{"formula": "S4 Sn1 V1", "sg": "Cmmm, #65", "xc": "MACE-MPA-0 (machine-learned potential)", "remark": "without LO-TO splitting", "ω_max(Γ) [cm⁻¹]": 338}
{"formula": "Ca3 O15 Sr3 V5", "sg": "P1, #1", "xc": "PBE+U", "unit-cell edge length a [angstrom]": 6.990, "lattice parameter b [angstrom]": 7.060, "c [angstrom]": 7.077}
{"formula": "Ag1 Hf1 Si2", "sg": "P4/nmm, #129", "xc": "PET-OMAD-S (machine-learned potential)", "C44 [GPa]": 81.95}
{"formula": "3C-Ag", "xc": "PBEsol", "average DOS within approximately ±0.2 eV of the Fermi level [states/eV per atom]": 0.263, "average Fermi velocity [10⁵ m/s]": 14.21, "melting temperature T_m [K]": 1180, "expt.": "melting point = 961.78 °C, or 1234.9 K (ccp)"}